According to r2SCAN, Ni4Co4Mn (I4/mmm) has a frequency of the lowest Γ-point optical mode (negative values denote imaginary frequencies) of 160.2 cm⁻¹.
According to PBEsol, alpha-WO3 (P4/ncc) (ε = +3.6% along [100], all other strain components zero) has an energy difference ΔE with respect to the unstrained lattice of 18.42 meV atom⁻¹ and an applied uniaxial stress (σ > 0 for tension) of 12.07 GPa.
According to LDA, Cu4AgPt2 (R3m) has a DOS near E_F (about ±0.2 eV) of 0.339 states/eV per atom.
At the HSE06 level, Lu2Sr3O5Te (P4/mmm) shows a bulk modulus B_0 of 97 GPa.
At the HSE06 level, ordered Cd0.2Hg0.4Zn0.4Se (R3m) shows a calculated energy gap of 0.83 eV.
According to HSE06, RuInF6 (R-3m) (remark: not the ground state) has a calculated energy gap of 1.98 eV.
At the HSE06 level, ordered Ga0.8Al0.2P0.4As0.6 (Imm2) (biaxially strained by -1.2% in the (010) plane) shows an energy at which optical absorption first reaches 10 per micrometre of 3.001 eV, a 589 nm reflectivity of 29.01 %, a refractive index at 589 nm of 3.335, a refractive index at 193 nm of 1.918 and an imaginary refractive index (193 nm) of 2.922.
At the SevenNet-l3i5 (machine-learned potential) level, SnGaKS4 (I-4) shows a Voigt–Reuss–Hill shear modulus of 8.30 GPa, a Young's modulus E in the Hill approximation of 21.58 GPa, an elastic constant C11 of 37.11 GPa, an elastic constant C12 of 11.90 GPa, an elastic constant C13 of 12.87 GPa and an elastic constant C33 of 20.01 GPa.